DFT results

Compound, Case, Functional, Mean length of the stretching bonds [Å]
α-cristobalite SiO2(101) with 4.9 single silanols per nm², "band of the Sn-O stretch of OH bonded to Sn (the lower in wavenumber of 2 such; one mode per cell) at the reacting site before the step Sn-O-H* + HfCl4 → Sn-O-HfCl3* + HCl (earlier: SnCl4 binds at O-H and loses Cl as HCl, then H2O replaces the grafted group's Cl with OH, releasing HCl (three times)), 1.6 nm² cell", PBEsol, 2.001